First-principles data

Q: What does hybrid DFT (HSE06) give for trigonal N₃ScY₂ (11-20) (P-3m1) (10.0-Å-thick slab)?
A: The mean distance to the nearest neighbour is 2.188 Å, the distance between the film's outermost nuclei is 8.408 Å and the shortest distance between two atoms is 2.089 Å.

Q: What does HISS give for orthorhombic In₄LaPd (110) (Cmcm) (8.8-Å-thick slab)?
A: The density of states within about 0.2 eV of the Fermi level is 0.522 states/eV per atom.

Task: estimate the optPBE-vdW result for trigonal CNbTa (P3m1).
Answer: density of states within about 0.4 eV of the Fermi level 0.363 states/eV per atom

Q: What does DFT (LDA) give for In_Al (next to 12 Al) in rhombohedral Al₅Cu₂ (R-3m) (site fraction 1/35)?
A: The density of states within about 0.4 eV of the Fermi level is 0.344 states/eV per atom.

Task: estimate the r2SCAN+SOC result for BaSr2Ga2Si2 (Immm) (remark: doubtful: it includes the strain energy of another functional's geometry).
Answer: formation energy -0.57 eV per atom

Q: What does HSE12 give for a (100) surface slab of Cs₂F₅MoO (film thickness ~10 Å, {110}-oriented with respect to the parent cubic axes, Br in place of the outermost F)?
A: The ionization energy is 6.64 eV.

Q: What does N12 give for the (100) surface of Cs2SnCl4Br2 (I4/mmm) (15.0 Å film)?
A: The ionization energy is 6.70 eV.

Q: What does SevenNet-0 (machine-learned potential) give for hexagonal Ba₃CaO₆Sr₂ (P-62m)?
A: The bulk modulus is 72 GPa.

Task: estimate the DFT-PBEsol result for rhombohedral AlGa₂Ni₄Y (11-20) (R-3m) (10.0-Å-thick slab).
Answer: density of states within about 0.2 eV of the Fermi level 0.604 states/eV per atom

Task: estimate the DFT (r2SCAN) result for Al_B (site 2 of 2) in monoclinic B₃Ca₄LuO₁₀ (Cm) (site fraction 1/6).
Answer: substitution energy 0.37 eV

Task: estimate the DFT-PBEsol result for CoTi2Ge2 (P4/mbm).
Answer: bulk modulus 164 GPa

Task: estimate the hybrid DFT (HSE06) result for Ca3Bi3As2PSe2S (P1).
Answer: volume 26.3 Å³ per atom

Task: estimate the DFT-PBEsol result for Co2Pt3Ni4 (C2/m).
Answer: formation energy -0.07 eV per atom

Task: estimate the DFT (r2SCAN) result for CsLiS (P21/m).
Answer: volume 35.2 Å³ per atom

Task: estimate the HSEsol result for rhombohedral Al₄C₆HfZr₂ (R-3m) (remark: doubtful).
Answer: density of states within about 0.4 eV of the Fermi level 0.097 states/eV per atom

Q: What does DFT (r2SCAN) give for a neutral Pt vacancy (site 4 of 4) in Mg2Pt9Ga (P4/mmm) (24-atom cell)?
A: The density of states within about 0.4 eV of the Fermi level is 0.667 states/eV per atom.